First-principles data

| compound | space group | functional | result |
|---|---|---|---|
| C20H16N6O8S2 | P-1 | HSE06 hybrid DFT | calculated E_g^dir 2.25 eV; calculated energy gap including spin-orbit interaction 2.25 eV |
| C6H8N4S | C2/c | r2SCAN+rVV10 | calculated E_g^dir 3.10 eV |
| Rb2PuP2O8 | P-3 | HSE06 hybrid DFT | calculated E_g^dir 3.32 eV |
| PuIn2MnO8 | Cmmm | HSE06 hybrid DFT | calculated E_g^dir 1.92 eV |
| FeK2Cl4 | P21 | HSE06 hybrid DFT | calculated E_g^dir 3.71 eV |
| Al2SiS | I-42d | HSE06 hybrid DFT | calculated E_g^dir 2.15 eV; calculated energy gap including spin-orbit interaction 1.75 eV |
| ZnSrSbH | P4/nmm | HSE06 hybrid DFT | calculated E_g^dir 0.40 eV; calculated energy gap including spin-orbit interaction 0.17 eV; calculated E_g^dir (with SOC) 0.17 eV |
| Mn2KRb2F7 | I4/mmm | HSE06 hybrid DFT | calculated E_g^dir 5.06 eV |
| Ba5(AsO4)3Cl | P63/m | r2SCAN meta-GGA | calculated E_g^dir 5.06 eV |
| Rb2CuVCl6 | P-3m1 | r2SCAN+U+rVV10 | calculated E_g^dir 0.15 eV |
| LiMo3O16P3 | P-1 | HSE06 hybrid DFT | calculated E_g^dir 2.22 eV |
| CuYEuSeS2 | Cmcm | HSE06 hybrid DFT | calculated E_g^dir 1.51 eV |
| C10H6OS2 | P212121 | HSE06 hybrid DFT | calculated E_g^dir 3.23 eV; calculated energy gap including spin-orbit interaction 3.23 eV |
| KCuTiS3 | P21/m | r2SCAN meta-GGA | calculated E_g^dir 0.35 eV |
| Ag2SrSiSeS3 | P1 | r2SCAN meta-GGA | calculated E_g^dir 1.42 eV |
| Cs2TeO2F4 | C2/m | HSE06 hybrid DFT | calculated E_g^dir 5.16 eV; calculated energy gap including spin-orbit interaction 5.16 eV; calculated E_g^dir (with SOC) 5.16 eV |
| KAgZrTeSeS | P21/m | r2SCAN+rVV10 | calculated E_g^dir 0.81 eV; calculated energy gap including spin-orbit interaction 0.69 eV |
| C30H18N4 | P-1 | HSE06 hybrid DFT | calculated E_g^dir 1.16 eV; calculated energy gap including spin-orbit interaction 1.15 eV |
| CaSr2S3 | P-3m1 | HSE06 hybrid DFT | calculated E_g^dir 4.04 eV; calculated energy gap including spin-orbit interaction 3.36 eV |
| AgGeSiP3 | Cm | HSE06 hybrid DFT | calculated E_g^dir 0.40 eV; calculated energy gap including spin-orbit interaction 0.31 eV; calculated E_g^dir (with SOC) 0.40 eV |
| Ga3In14Pt2O8F15 | R-3 | HSE06 hybrid DFT | calculated E_g^dir 3.07 eV; calculated energy gap including spin-orbit interaction 3.00 eV; calculated E_g^dir (with SOC) 3.04 eV |
| La2NBr2F | Ibam | HSE06 hybrid DFT | calculated E_g^dir 3.76 eV; calculated energy gap including spin-orbit interaction 3.74 eV |
| C32H30S2 | P-1 | HSE06 hybrid DFT | calculated E_g^dir 2.84 eV; calculated energy gap including spin-orbit interaction 2.82 eV |
| Ta2MnF12 | P-1 | HSE06 hybrid DFT | calculated E_g^dir 5.53 eV; calculated energy gap including spin-orbit interaction 5.37 eV |
| ordered Ba0.5Sr0.5CuSeF | P4mm | HSE06 hybrid DFT | calculated E_g^dir 2.53 eV; calculated energy gap including spin-orbit interaction 2.48 eV |
| CsRuN6H18Cl4O8 | R-3 | HSE06 hybrid DFT | calculated E_g^dir 2.77 eV |
| V2TiAg2S6 | C2/m | r2SCAN meta-GGA | calculated E_g^dir 0.18 eV |
| C8H16N2S4 | P21/c | HSE06 hybrid DFT | calculated E_g^dir 4.32 eV; calculated energy gap including spin-orbit interaction 4.27 eV |
| MgSiF6 | Fm-3m | HSE06 hybrid DFT | calculated E_g^dir 10.02 eV; calculated energy gap including spin-orbit interaction 10.01 eV |
| CrZnP2O7 | P-1 | HSE06 hybrid DFT | calculated E_g^dir 4.28 eV |
| CrFeF6 | R-3 | HSE06 hybrid DFT | calculated E_g^dir 3.90 eV |
| TaIn2BiO8 | Cmmm | HSE06 hybrid DFT | calculated E_g^dir 1.66 eV; calculated energy gap including spin-orbit interaction 1.71 eV; calculated E_g^dir (with SOC) 1.71 eV |